Computed values

Sr3AuN (Pm-3m)
functional: rev-vdW-DF2
electronic density of states near the Fermi level (within about 0.2 eV): 0.534 states/eV per atom

AcSCl (F-43m), -1% biaxial strain in the (111) plane
functional: DFT (PBEsol)
strain energy E_s: 1.439 meV/atom
average in-plane stress (tensile positive): -0.779 GPa

Mg2Zn2S3Te (P3m1), at 6 GPa
functional: PET-MAD-S 1.6 (machine-learned potential)
volume: 21.4 Å^3/atom

BaAg2TiF8 (P2/m), +1.5% biaxial strain in the (100) plane
functional: r2SCAN meta-GGA
strain component in the direction normal to (100): -1.147 %

Sc3MoSn2N2 (P3m1)
functional: r2SCAN meta-GGA
phonon-limited in-plane resistivity ρ_ab at 300 K: 24.23 μΩ cm
c-axis electron-phonon resistivity at 300 K: 197.8 μΩ cm
λ: 0.478
electronic mean free path ℓ at 300 K: 6.812 nm

Ca3Al2O6 (I4/mmm)
functional: rigid-ion Morse (force field)
remark: without LO-TO splitting
top zone-centre optical mode: 786 1/cm

Ti3Ag (P6_3/mmc)
functional: PBEsol+SOC
calculated band-gap energy: 0.00 eV

SbLaO3 (R3m)
functional: DFT (PBEsol)
volume: 20.4 Å^3/atom